First-principles data

Formula & System & Functional & Remark & Initial-state chemical shift of the Ga 1s binding energy from its mean in the defect-free film [eV] & Initial-state ΔBE(Ga 1s) vs. the same atom without the defect [eV] \\
\hline
a-InGaZnO$_{4}$ (low density, 5.24 g/cc) & Ga atom (neighbours O at 1.83, 1.84, 1.92 and 1.96 Å; nearest metal Zn at 3.12 Å; 1.78 Å from the defect) at an O vacancy (charge +2; the missing O was bonded to 2 Ga and 1 Zn; nearest metals Ga at 1.8 Å, Ga at 2.0 Å, Zn at 2.3 Å, Zn at 3.0 Å and Zn at 3.7 Å) & r2SCAN & not checked against measurements; a learned potential made the glass; includes a lasting rearrangement of the glass; without the cell's charged background, about 0.2 eV higher per unit of positive charge; with the core hole its sign may differ & 0.41 & 0.39 \\